Computed values

Within r²SCAN, a CuInP2S6-type monolayer of CuSbP2Se6 (in a form with the mobile ion in the middle plane, moved towards the other metal, on the polar form's lattice) (remark: not checked against measurements) is found to have an energy relative to the polar form of 39.82 meV per 10-atom cell.

Within r²SCAN, a CuInP2S6-type monolayer of CuScP2Se6 (antipolar stripe order, every second row of cells reversed, lattice of the polar phase) (remark: not checked against measurements) is found to have an energy relative to the polar form of -71.4 meV per 10-atom cell.